Simulation summary

We ran ωB97M-V/SMD//B3LYP-D4 on the third transition state of the Si-Ge bond rupture mechanism in the wet etching of SiGe by aqueous OH⁻ (cluster model Si(GeH$_{3}$)$_{2}$(OH)-GeH$_{3}$) (3 further explicit waters, etchant at 1 mol/L, associative path; at this point: H transfer) and found that its central Si atomic charge (IAO) is 1.13 e and its net atomic charge of the leaving Ge from IAO population analysis is -0.11 e. When the intermediate in the aqueous cleavage of the Si-Si bond of Si(SiH3)(SnH3)(OH)-SiH3 (a cluster model of SiGeSn) by water (3 further explicit waters, in pure water, direct path with no adduct; at this point: with the bond broken and a new group on the center) is calculated with ωB97M-V/SMD//B3LYP-D4, the central Si atomic charge (IAO) is 0.95 e and the net atomic charge of the leaving Si from IAO population analysis is -0.23 e. We ran ωB97M-V/SMD//B3LYP-D4 on the second intermediate in the aqueous cleavage of the Si-Ge bond of Si(OSiH3)3-GeH3 (a cluster model of SiGe under its native oxide) by water (3 further explicit waters, in pure water, associative path; at this point: with the bond broken and a new group on the center) and found that its central Si atomic charge (IAO) is 1.95 e and its net atomic charge of the leaving Ge from IAO population analysis is -0.31 e. When the third transition state in the aqueous cleavage of the Si-Ge bond of Si(OSiH3)(GeH3)2-GeH3 (a cluster model of SiGe under its native oxide) by F⁻ (3 further explicit waters, etchant at 1 mol/L, associative path; at this point: Si-O forms and H transfer) is calculated with ωB97M-V/SMD//B3LYP-D4, the central Si atomic charge (IAO) is 1.18 e, the net atomic charge of the leaving Ge from IAO population analysis is -0.16 e and the Wiberg index for the partially formed Si-O bond is 0.41.